Relaxed structures from a DFT study of these cases:
- a Si vacancy with added H near the interface of Si3N4 on Si(001)
- a Si vacancy near the interface of Si3N4 on Si(001)

They can include metastable forms and reference structures, such as a clean host or a free molecule. Learned potentials proposed many of the starting structures, and made any amorphous part.

A periodic cell (H19N72Si162, net moment 1 μB), relaxed in r2SCAN:
253
Lattice="11.5491 0 0 0 11.5491 0 0.5542 0.4135 28.1478" pbc="T T T"
N 6.847 3.51 0.029
Si 6.55 8.926 0.037
N 11.392 5 0.069
N 6.554 10.615 0.122
H 0.101 5.966 0.235
N 4.025 3.922 0.455
N 4.156 0.199 0.567
Si 9.71 0.436 0.789
Si 9.919 4.543 0.974
Si 9.704 8.438 0.975
Si 2.468 3.449 1.137
Si 5.626 3.793 1.211
Si 2.55 11.511 1.244
Si 2.809 7.733 1.338
Si 5.647 11.406 1.408
Si 5.204 7.835 1.556
Si 9.965 2.363 2.212
Si 2.122 5.67 2.345
Si 9.767 6.379 2.375
Si 5.879 5.809 2.508
Si 9.627 10.197 2.474
Si 5.986 1.921 2.579
Si 2.165 9.646 2.593
Si 2.268 1.812 2.711
Si 5.718 9.685 2.934
Si 8.033 2.189 3.724
Si 0.184 6.081 3.704
Si 0.2 2.178 3.792
Si 7.869 6.071 3.771
Si 0.096 9.912 3.768
Si 3.964 5.797 3.893
Si 7.826 9.876 3.954
Si 4.146 1.965 4.065
Si 3.846 9.765 4.23
Si 0.184 4.147 5.122
Si 7.932 4.112 5.123
Si 0.171 7.96 5.143
Si 0.167 0.258 5.195
Si 7.897 0.303 5.224
Si 7.858 7.918 5.239
Si 4.055 3.968 5.32
Si 3.956 7.732 5.325
Si 4.01 0.159 5.501
Si 9.827 4.12 6.532
Si 9.813 0.233 6.602
Si 2.068 4.09 6.578
Si 6.034 4.094 6.582
Si 2.027 7.899 6.617
Si 5.94 7.892 6.602
Si 9.814 7.914 6.552
Si 6.021 0.239 6.687
Si 2.016 0.254 6.691
Si 9.817 2.207 7.92
Si 2.046 2.209 7.991
Si 5.992 2.203 7.986
Si 2.065 6 7.979
Si 5.992 6.01 7.984
Si 9.814 6.026 7.952
Si 2.077 9.824 7.979
Si 5.985 9.813 7.977
Si 9.818 9.827 7.951
Si 4.021 2.227 9.293
Si 7.923 2.22 9.328
Si 4.03 6.048 9.302
Si 7.901 9.816 9.341
Si 4.032 9.851 9.307
Si 11.692 2.224 9.351
Si 11.713 6.025 9.35
Si 7.906 6.069 9.361
Si 11.727 9.822 9.355
Si 7.911 0.247 10.612
Si 4.031 0.264 10.596
Si 11.729 0.254 10.629
Si 11.717 4.147 10.732
Si 4.025 4.151 10.672
Si 7.902 4.154 10.708
Si 4.04 7.946 10.722
Si 11.739 7.916 10.769
Si 7.902 7.962 10.814
Si 5.967 0.295 11.922
Si 9.819 0.202 11.979
Si 2.119 0.307 11.956
Si 5.947 4.175 12.033
Si 2.124 4.194 12.056
Si 9.806 4.174 12.093
Si 2.137 7.947 12.133
Si 5.923 7.98 12.164
Si 9.849 7.955 12.191
Si 9.801 2.146 13.246
Si 2.162 2.237 13.312
Si 5.949 2.2 13.285
Si 2.096 9.975 13.348
Si 5.951 10.034 13.392
Si 5.918 6.011 13.539
Si 9.892 9.942 13.498
Si 2.162 6.032 13.575
Si 9.812 6.03 13.587
Si 11.728 2.181 14.534
Si 7.889 2.069 14.553
Si 4.08 2.351 14.694
Si 7.891 9.864 14.736
Si 3.97 10.252 14.696
Si 7.827 5.937 14.926
Si 11.777 6.069 14.942
Si 0.317 10.055 14.889
Si 4.067 6.05 15.06
Si 4.124 8.324 15.943
Si 7.901 0.266 16.023
Si 11.715 3.946 16.026
Si 7.909 3.811 16.066
Si 0.486 0.588 16.207
Si 3.716 0.648 16.217
Si 7.763 7.955 16.161
Si 11.867 8.087 16.227
Si 4.115 3.948 16.464
N 2.066 1.296 16.917
H 9.634 9.841 17.189
Si 1.965 3.202 17.338
Si 9.837 3.218 17.258
Si 9.759 8.343 17.282
Si 9.87 0.776 17.425
Si 2.381 8.589 17.402
Si 5.9 11.792 17.393
Si 5.868 8.589 17.474
Si 6.231 3.264 17.636
H 2.257 10.95 17.927
N 5.98 10.209 18.163
N 2.18 10.043 18.378
N 6.283 1.597 18.462
N 2.756 7.274 18.477
N 5.613 7.41 18.734
H 11.586 6.943 18.756
N 9.829 3.994 18.858
N 1.45 4.093 18.893
H 6.414 6.806 18.898
H 6.719 10.19 18.88
N 6.712 4.331 18.962
N 4.085 5.013 19.392
Si 4.165 6.755 19.376
Si 1.326 7.161 19.44
N 11.057 9.864 19.496
Si 9.78 8.637 19.59
Si 9.815 11.098 19.569
Si 8.276 4.027 19.691
Si 11.374 4.037 19.718
Si 1.188 10.03 19.814
N 8.616 9.917 20.048
Si 6.43 1.66 20.224
Si 5.429 4.261 20.188
Si 2.54 4.705 20.166
Si 11.87 0.991 20.396
N 1.503 8.535 20.494
N 7.838 2.584 20.636
N 11.859 2.654 20.643
N 5.128 2.673 20.719
N 1.746 6.131 20.684
N 10.291 0.488 20.903
H 3.968 10.154 20.879
N 1.486 11.354 20.948
N 9.303 7.672 20.973
H 6.097 8.625 21.011
N 8.42 4.999 21.11
H 9.71 1.283 21.174
N 10.994 4.938 21.223
N 4.098 7.079 21.152
N 5.992 0.5 21.485
Si 2.489 7.561 21.476
H 6.499 5.801 21.617
Si 8.314 9.111 21.587
N 5.797 5.073 21.668
Si 9.651 6.072 21.676
N 3.102 4.267 21.776
N 6.588 9.124 21.753
N 3.983 10.329 21.886
Si 11.218 3.402 22.041
Si 8.267 3.561 22.029
Si 4.882 1.732 22.147
Si 4.266 5.626 22.187
Si 5.694 10.507 22.281
Si 2.654 11.383 22.276
N 3.169 1.49 22.35
N 9.745 2.765 22.448
H 11.571 8.682 22.454
Si 2.501 3.022 22.82
H 11.003 11.432 22.823
N 11.286 7.895 23.027
N 2.374 8.002 23.062
N 0.81 2.948 23.195
N 8.947 9.469 23.215
N 9.309 6.338 23.418
N 7.937 3.759 23.744
N 5.432 1.971 23.807
Si 9.805 8.021 23.825
N 2.116 10.767 23.849
N 10.894 11.433 23.839
N 8.211 0.886 23.858
Si 9.062 2.372 23.949
N 4.206 5.881 23.891
Si 1.081 7.357 23.914
N 1.347 5.712 24.049
N 6.039 10.763 23.992
H 4.448 7.861 24.21
Si 9.223 11.018 24.173
Si 2.659 9.155 24.291
Si 6.575 0.819 24.436
N 3.071 3.463 24.356
H 0.586 5.193 24.476
Si 8.382 5.278 24.485
Si 2.814 5.138 24.72
N 4.292 8.752 24.673
Si 11.966 2.677 24.831
Si 0.804 11.47 24.792
N 7.037 6.265 24.876
Si 5.488 5.592 24.997
N 10.258 2.45 25.096
Si 4.46 2.742 25.057
N 1.39 8.352 25.307
Si 5.537 9.714 25.277
N 1.282 1.43 25.535
N 10.09 8.348 25.55
N 5.227 4.093 25.775
N 11.94 4.031 25.881
N 8.804 10.788 25.854
N 9.11 4.843 26.017
N 6.568 0.958 26.178
N 11.914 10.644 26.166
N 3.917 1.685 26.308
Si 10.303 3.68 26.256
N 6.97 8.8 26.281
Si 11.665 8.971 26.265
Si 6.753 7.037 26.434
Si 8.814 9.178 26.353
N 2.8 5.292 26.459
N 5.177 6.478 26.545
N 4.736 10.528 26.516
Si 2.3 1.677 26.938
Si 5.029 0.586 26.993
Si 4.428 5.024 27.049
H 4.01 9.998 26.98
Si 8.001 11.901 27.023
Si 1.405 4.535 27.139
H 10.28 3.243 27.65
Si 8.576 5.056 27.682
N 7.773 6.55 27.683
Si 12.003 11.025 27.836
N 9.035 1.3 27.884
N 2.051 3.151 27.931
N 11.6 9.19 28.039
N 2.036 11.854 28.007
H 7.732 2.953 28.124
H 8.359 7.285 28.071
H 2.983 8.339 28.056
N 8.832 8.966 28.065

A periodic cell (H19N72Si162, charge +1), relaxed in r2SCAN:
253
Lattice="11.5491 0 0 0 11.5491 0 0.5542 0.4135 28.1478" pbc="T T T"
N 6.855 3.555 0.011
N 11.389 5.072 0.101
Si 6.559 8.979 0.063
N 6.539 10.665 0.121
H 0.097 6.03 0.307
N 4.034 3.966 0.456
N 4.145 0.257 0.571
Si 9.705 0.473 0.821
Si 9.913 4.58 0.982
Si 9.718 8.485 0.975
Si 2.479 3.488 1.15
Si 5.639 3.812 1.204
Si 2.54 11.538 1.238
Si 2.82 7.721 1.326
Si 5.631 11.432 1.415
Si 5.215 7.831 1.547
Si 9.973 2.376 2.224
Si 2.132 5.663 2.354
Si 9.769 6.395 2.388
Si 5.893 5.803 2.511
Si 9.639 10.201 2.501
Si 5.998 1.923 2.569
Si 2.171 9.632 2.572
Si 2.275 1.814 2.702
Si 5.72 9.676 2.926
Si 8.044 2.132 3.721
Si 0.189 6.027 3.707
Si 0.21 2.12 3.79
Si 7.881 6.019 3.779
Si 0.112 9.845 3.776
Si 3.98 5.74 3.893
Si 7.83 9.81 3.957
Si 4.157 1.899 4.053
Si 3.849 9.693 4.225
Si 7.948 4.036 5.116
Si 0.203 4.07 5.112
Si 0.188 0.183 5.193
Si 7.912 0.23 5.223
Si 0.184 7.88 5.158
Si 4.068 3.887 5.302
Si 3.973 7.654 5.332
Si 7.867 7.844 5.251
Si 4.027 0.081 5.49
Si 9.851 3.991 6.51
Si 9.832 0.116 6.594
Si 2.086 3.969 6.563
Si 6.046 3.964 6.559
Si 2.044 7.776 6.627
Si 5.96 7.765 6.621
Si 9.823 7.788 6.567
Si 2.038 0.14 6.688
Si 6.037 0.122 6.683
Si 9.848 2.08 7.908
Si 9.836 5.857 7.944
Si 9.833 9.701 7.949
Si 2.072 2.085 7.984
Si 6.011 2.077 7.979
Si 6.015 5.838 7.976
Si 2.087 5.851 7.973
Si 2.1 9.698 7.975
Si 6.008 9.689 7.977
Si 4.045 2.062 9.291
Si 7.951 2.058 9.307
Si 11.72 2.06 9.344
Si 0.186 5.824 9.341
Si 4.055 5.844 9.29
Si 0.197 9.657 9.345
Si 4.057 9.683 9.301
Si 7.921 9.652 9.347
Si 7.934 5.802 9.35
Si 0.21 11.631 10.619
Si 4.062 11.638 10.587
Si 7.942 11.655 10.602
Si 4.052 3.955 10.695
Si 4.074 7.738 10.678
Si 7.926 7.702 10.718
Si 11.758 7.715 10.726
Si 7.937 3.9 10.786
Si 11.751 3.948 10.755
Si 2.149 11.635 11.944
Si 5.998 11.667 11.911
Si 9.851 11.58 11.968
Si 5.945 3.893 12.098
Si 2.155 3.951 12.092
Si 2.165 7.69 12.066
Si 5.986 7.678 12.071
Si 9.837 7.669 12.1
Si 9.88 3.891 12.171
Si 6.103 9.733 13.198
Si 2.147 9.697 13.261
Si 9.827 9.664 13.325
Si 5.872 1.926 13.416
Si 9.93 1.864 13.405
Si 2.193 1.973 13.351
Si 5.95 5.761 13.544
Si 2.191 5.808 13.567
Si 9.845 5.801 13.585
Si 4.171 9.793 14.426
Si 7.899 1.881 14.556
Si 11.763 9.615 14.618
Si 7.923 9.658 14.68
Si 0.369 1.768 14.765
Si 3.944 1.896 14.923
Si 7.869 5.732 14.93
Si 11.812 5.781 14.946
Si 4.084 5.728 15.057
Si 4.267 8.002 15.834
Si 7.897 11.614 15.98
Si 7.89 3.62 16.083
Si 11.755 3.684 16.098
Si 7.846 7.781 16.135
Si 3.823 11.362 16.145
Si 0.324 7.848 16.154
Si 0.581 11.322 16.154
Si 3.976 3.669 16.573
N 2.234 10.628 16.829
Si 2.43 8.74 16.996
H 9.741 9.741 17.109
Si 9.889 0.565 17.239
Si 9.835 3.083 17.295
Si 9.813 8.246 17.286
Si 5.977 8.443 17.424
Si 5.96 11.59 17.413
Si 6.151 3.152 17.623
Si 1.787 3.393 17.791
H 2.035 1.037 18.235
N 6.064 10.027 18.201
N 6.226 1.486 18.456
N 2.884 7.758 18.461
N 1.554 1.825 18.66
H 6.334 6.498 18.665
N 5.75 7.331 18.733
H 11.706 7.53 18.805
N 9.783 4.02 18.85
N 6.611 4.327 18.896
N 1.285 4.657 18.941
H 6.784 9.988 18.932
N 3.977 5.231 19.397
Si 4.215 6.963 19.368
Si 1.474 7.634 19.425
Si 9.845 11.242 19.414
N 11.087 9.965 19.527
Si 8.195 4.093 19.637
Si 9.732 8.743 19.597
Si 11.285 4.357 19.752
Si 0.666 1.499 20.134
Si 5.318 4.365 20.133
N 8.69 10.123 20.102
Si 6.373 1.724 20.202
Si 2.426 5.076 20.223
N 10.572 0.926 20.302
Si 0.89 10.267 20.407
N 1.857 8.992 20.485
H 9.952 1.674 20.607
N 7.789 2.658 20.599
N 5.063 2.769 20.669
N 0.415 3.052 20.677
N 1.757 6.577 20.7
H 3.941 10.39 20.925
N 8.36 5.097 21.046
N 9.225 7.822 20.977
N 1.453 11.706 21.038
H 6.068 8.717 21.09
N 4.194 7.289 21.166
N 10.929 5.206 21.259
N 5.969 0.64 21.518
H 6.492 5.841 21.545
Si 2.638 7.864 21.519
N 5.747 5.157 21.616
Si 8.301 9.277 21.611
Si 9.537 6.219 21.662
N 3.016 4.531 21.778
N 6.58 9.299 21.751
N 3.96 10.518 21.937
Si 8.251 3.651 21.975
Si 11.202 3.628 22.063
Si 4.884 1.893 22.16
Si 4.277 5.795 22.19
Si 5.683 10.661 22.32
N 3.167 1.706 22.373
N 9.752 2.867 22.367
Si 2.674 11.614 22.364
Si 2.475 3.241 22.813
H 11.556 9.027 22.768
H 10.986 11.755 22.827
N 11.288 8.087 23.049
N 2.386 8.191 23.097
N 0.795 3.148 23.209
N 8.944 9.603 23.226
N 9.272 6.482 23.401
N 7.955 3.88 23.691
N 5.432 2.103 23.819
Si 9.79 8.14 23.838
N 10.878 11.573 23.824
N 8.211 1.015 23.857
Si 9.079 2.495 23.895
N 4.211 6.027 23.899
Si 1.091 7.513 23.919
N 2.102 10.928 23.877
N 6.046 10.894 24.021
N 1.344 5.873 24.082
H 4.438 7.985 24.226
Si 9.205 11.143 24.187
Si 2.671 9.318 24.347
N 3.071 3.62 24.352
Si 6.579 0.954 24.461
Si 8.37 5.389 24.474
H 0.592 5.371 24.555
Si 2.816 5.29 24.746
N 4.304 8.881 24.686
Si 11.975 2.826 24.834
Si 0.768 11.613 24.814
N 7.028 6.368 24.879
N 10.267 2.591 25.046
Si 5.48 5.708 25.014
Si 4.442 2.864 25.064
N 1.395 8.504 25.321
Si 5.558 9.825 25.299
N 1.268 1.561 25.54
N 10.079 8.45 25.554
N 5.221 4.204 25.779
N 11.934 4.161 25.901
N 8.784 10.885 25.854
N 9.098 4.945 25.999
N 6.567 1.073 26.202
Si 10.293 3.788 26.241
N 11.847 10.769 26.165
N 3.906 1.79 26.305
N 6.974 8.888 26.285
Si 11.648 9.086 26.27
Si 6.758 7.127 26.449
Si 8.804 9.274 26.363
N 2.801 5.399 26.487
N 4.726 10.639 26.512
N 5.179 6.577 26.567
Si 2.291 1.769 26.949
Si 7.987 0.43 27.044
Si 5.02 0.692 27
H 4.056 10.083 27.027
Si 4.432 5.117 27.073
Si 1.408 4.631 27.167
H 10.229 3.278 27.607
Si 8.571 5.12 27.678
N 7.778 6.62 27.689
Si 11.986 11.11 27.847
N 9.034 1.349 27.915
N 2.046 3.231 27.938
H 2.992 8.306 28.042
N 11.604 9.271 28.032
N 2.026 11.922 27.991
H 7.76 3.005 28.108
H 8.373 7.344 28.082
N 8.841 9.037 28.069

A periodic cell (H19N72Si162, charge +1), relaxed in r2SCAN:
253
Lattice="11.5491 0 0 0 11.5491 0 0.5542 0.4135 28.1478" pbc="T T T"
N 6.845 3.509 0.024
Si 6.555 8.928 0.045
N 11.388 4.999 0.061
N 6.553 10.617 0.116
H 0.106 5.96 0.242
N 4.027 3.922 0.457
N 4.16 0.195 0.567
Si 9.712 0.429 0.797
Si 9.921 4.537 0.976
Si 9.704 8.43 0.981
Si 2.47 3.453 1.143
Si 5.63 3.793 1.213
Si 2.81 7.735 1.337
Si 2.556 11.511 1.252
Si 5.651 11.408 1.411
Si 5.204 7.833 1.557
Si 9.968 2.361 2.215
Si 2.121 5.673 2.346
Si 9.764 6.373 2.376
Si 5.881 5.809 2.51
Si 9.625 10.193 2.477
Si 5.988 1.923 2.582
Si 2.167 9.646 2.596
Si 2.271 1.813 2.715
Si 5.721 9.684 2.935
Si 8.034 2.189 3.727
Si 0.183 6.082 3.703
Si 0.202 2.178 3.794
Si 7.868 6.07 3.775
Si 0.097 9.913 3.769
Si 3.964 5.798 3.892
Si 7.826 9.876 3.958
Si 4.149 1.967 4.067
Si 3.848 9.767 4.231
Si 0.183 4.148 5.122
Si 7.932 4.113 5.125
Si 0.169 7.96 5.142
Si 0.165 0.26 5.197
Si 7.897 0.305 5.226
Si 7.857 7.918 5.241
Si 4.055 3.97 5.321
Si 3.956 7.733 5.325
Si 4.01 0.16 5.502
Si 9.826 4.122 6.533
Si 9.812 0.235 6.603
Si 2.067 4.092 6.577
Si 6.033 4.096 6.582
Si 2.025 7.901 6.614
Si 5.939 7.894 6.602
Si 9.813 7.916 6.553
Si 6.021 0.242 6.689
Si 2.015 0.256 6.69
Si 9.815 2.21 7.92
Si 2.044 2.212 7.989
Si 5.99 2.206 7.987
Si 2.062 6.002 7.976
Si 5.99 6.012 7.983
Si 9.812 6.028 7.953
Si 2.075 9.826 7.976
Si 5.983 9.816 7.977
Si 9.815 9.829 7.951
Si 4.019 2.231 9.291
Si 7.92 2.225 9.329
Si 11.69 2.228 9.349
Si 11.711 6.028 9.348
Si 4.026 6.051 9.298
Si 7.898 9.819 9.34
Si 4.029 9.854 9.305
Si 7.903 6.072 9.361
Si 11.725 9.825 9.352
Si 4.027 0.268 10.593
Si 7.907 0.25 10.61
Si 11.727 0.258 10.626
Si 4.02 4.155 10.669
Si 7.897 4.159 10.71
Si 11.714 4.151 10.73
Si 4.036 7.949 10.718
Si 11.737 7.919 10.765
Si 7.899 7.966 10.813
Si 5.962 0.3 11.919
Si 9.816 0.207 11.974
Si 2.115 0.312 11.952
Si 5.938 4.183 12.032
Si 2.119 4.199 12.055
Si 9.803 4.182 12.091
Si 2.134 7.95 12.129
Si 5.917 7.982 12.16
Si 9.847 7.958 12.187
Si 9.794 2.152 13.24
Si 2.157 2.24 13.309
Si 5.936 2.207 13.28
Si 2.096 9.978 13.341
Si 5.943 10.036 13.387
Si 5.911 6.018 13.539
Si 9.889 9.947 13.491
Si 2.16 6.037 13.573
Si 9.811 6.038 13.588
Si 7.878 2.084 14.541
Si 11.719 2.195 14.527
Si 4.07 2.356 14.696
Si 7.886 9.858 14.721
Si 3.963 10.256 14.696
Si 7.823 5.944 14.921
Si 11.779 6.079 14.944
Si 0.317 10.057 14.88
Si 4.06 6.059 15.063
Si 7.867 0.267 15.99
Si 11.716 3.955 16.027
Si 4.117 8.334 15.951
Si 7.9 3.822 16.061
Si 0.486 0.591 16.185
Si 3.709 0.651 16.219
Si 7.756 7.959 16.159
Si 0.327 8.101 16.232
Si 4.112 3.955 16.463
N 2.049 1.298 16.942
Si 9.832 3.224 17.242
H 9.629 9.846 17.21
Si 1.964 3.2 17.334
Si 9.76 8.343 17.266
Si 9.832 0.779 17.357
Si 2.383 8.614 17.423
Si 5.887 11.796 17.392
Si 5.866 8.596 17.475
Si 6.227 3.267 17.631
H 2.262 10.977 17.97
N 5.97 10.216 18.167
N 2.186 10.07 18.427
N 6.285 1.598 18.46
N 2.757 7.297 18.498
N 5.618 7.418 18.742
H 11.582 6.947 18.765
N 9.836 3.967 18.864
N 1.445 4.08 18.914
H 6.415 6.805 18.89
H 6.709 10.198 18.883
N 6.716 4.328 18.965
N 4.087 5.022 19.393
Si 4.171 6.765 19.384
Si 1.324 7.162 19.448
N 11.049 9.888 19.492
Si 9.778 11.077 19.47
Si 9.778 8.624 19.572
Si 8.278 4.022 19.688
Si 11.373 4.033 19.713
Si 1.165 10.015 19.829
N 8.608 9.906 20.015
Si 6.431 1.662 20.218
Si 5.433 4.27 20.188
Si 2.547 4.71 20.169
N 1.479 8.535 20.521
N 7.855 2.572 20.636
N 11.885 2.642 20.662
N 5.138 2.682 20.723
N 1.75 6.134 20.69
N 10.196 0.553 20.773
Si 11.788 1.018 20.846
H 3.976 10.196 20.847
H 9.577 1.36 20.911
N 9.311 7.677 20.965
H 6.106 8.635 20.989
N 1.413 11.365 20.993
N 8.429 4.998 21.103
N 11.004 4.948 21.208
N 4.101 7.085 21.158
N 5.993 0.501 21.478
Si 2.493 7.558 21.485
H 6.501 5.815 21.613
Si 8.318 9.116 21.573
N 5.804 5.082 21.665
Si 9.647 6.08 21.676
N 6.593 9.13 21.738
N 3.109 4.269 21.777
N 3.98 10.335 21.86
Si 8.272 3.566 22.029
Si 4.897 1.737 22.148
Si 11.227 3.455 22.062
Si 4.275 5.632 22.193
N 3.174 1.489 22.342
Si 5.699 10.509 22.276
Si 2.68 11.384 22.309
N 9.765 2.786 22.445
H 11.581 8.617 22.401
Si 2.52 3.028 22.825
H 11.106 11.056 22.893
N 11.288 7.876 23.025
N 2.375 7.993 23.069
N 0.822 2.927 23.186
N 8.966 9.477 23.192
N 9.303 6.337 23.412
N 7.942 3.753 23.739
N 8.22 0.887 23.844
N 5.436 1.97 23.806
Si 9.809 8.02 23.823
N 2.12 10.754 23.85
N 10.915 11.402 23.827
Si 9.072 2.371 23.942
N 4.21 5.879 23.893
Si 1.082 7.344 23.92
N 6.043 10.762 23.984
N 1.347 5.699 24.053
H 4.46 7.857 24.205
Si 9.222 11.018 24.168
Si 2.664 9.136 24.305
Si 6.583 0.818 24.435
N 3.077 3.46 24.361
H 0.598 5.194 24.526
Si 8.383 5.273 24.488
Si 2.821 5.137 24.727
N 4.303 8.75 24.663
Si 11.979 2.671 24.835
Si 0.82 11.463 24.815
N 7.041 6.261 24.874
Si 5.492 5.592 25.003
N 10.272 2.428 25.088
Si 4.468 2.74 25.066
N 1.389 8.343 25.31
Si 5.547 9.71 25.277
N 1.296 1.424 25.533
N 10.093 8.351 25.543
N 5.231 4.093 25.778
N 8.805 10.788 25.843
N 11.944 4.023 25.878
N 9.114 4.824 26.011
N 6.574 0.956 26.173
N 11.933 10.637 26.182
N 3.923 1.681 26.309
Si 10.306 3.66 26.257
N 6.974 8.8 26.271
Si 11.668 8.965 26.278
Si 6.759 7.037 26.435
Si 8.814 9.178 26.352
N 2.803 5.292 26.46
N 5.182 6.478 26.545
N 4.735 10.528 26.505
Si 2.309 1.675 26.95
Si 5.035 0.581 26.996
H 4.031 9.988 26.992
Si 8.005 11.9 27.023
Si 1.407 4.532 27.143
Si 4.432 5.025 27.056
H 10.287 3.222 27.649
Si 8.581 5.049 27.681
N 7.789 6.548 27.671
N 9.048 1.293 27.876
N 2.055 3.149 27.931
Si 12.011 11.019 27.855
N 11.602 9.18 28.045
N 2.042 11.852 28.012
H 7.729 2.952 28.122
H 8.367 7.281 28.073
H 2.988 8.347 28.054
N 8.835 8.969 28.061
